TaC (tantalum monocarbide) in P6_3mc was studied in DFT (PBE), where its electronic density of states near the Fermi level (within about 0.4 eV) equals 0.368 states/eV per atom.

Within DFT (PBE), ordered Zr0.25Ti0.75Si2 in C222 is found to have an electronic density of states near the Fermi level (within about 0.4 eV) of 0.356 states/eV per atom.

ordered W0.75Mo0.25STe in Pm (+3% strain along [010], no Poisson relaxation) was studied in DFT-LDA, where its electronic density of states near the Fermi level (within about 0.4 eV) equals 0.321 states/eV per atom, its ΔE vs. the undeformed cell equals 9.966 meV atom⁻¹ and its longitudinal stress in uniaxial tension (+) or compression (−) equals 4.677 GPa.

Within DFT-LDA, TiTaW2Co12 in Amm2 ((001) biaxial strain, ε = +1.5%) is found to have an electronic density of states near the Fermi level (within about 0.4 eV) of 1.006 states/eV per atom.